Simulation summary

LDA run on CsTl3Sn2Cl12 [#115] (remark: doubtful: it includes the strain energy of another functional's geometry) finished: energy of mixing ΔE_mix (reference states: Tl2SnCl6 and Cs2SnCl6, both in space group Fm-3m) = 3.283 meV/atom
PET-OMat-S (machine-learned potential) run on Si3Ge5 [#215] finished: shear modulus (VRH average) = 50.65 GPa, Young's modulus (Voigt–Reuss–Hill average) = 122.0 GPa, stiffness matrix element C11 = 118.5 GPa, stiffness matrix element C12 = 43.85 GPa, stiffness matrix element C44 = 62.14 GPa, Voigt-Reuss-Hill Poisson ratio ν_VRH = 0.204
RPBE run on (110)-oriented zincblende gallium(III) phosphide surface [#216], d_slab = 15.4 Å (remark: doubtful: it includes the strain energy of another functional's geometry) finished: surface formation energy = 0.66 J/m²; vs observed: surface energy 0.94 J/m² ((110) face, fracture energy, fracture experiments)
PBEsol run on Pt4Bi7Sb [R3], neutral Pt-on-Bi antisite (site 3 of 3), 24-atom cell, from the pure elements finished: formation energy E_f = 1.66 eV